DFT results

| Formula | Symmetry | Case | Method | Surface energy [J/m²] |
|---|---|---|---|---|
| SrPbGeO4 | P212121 | (011) surface | r2SCAN meta-GGA | 0.62 |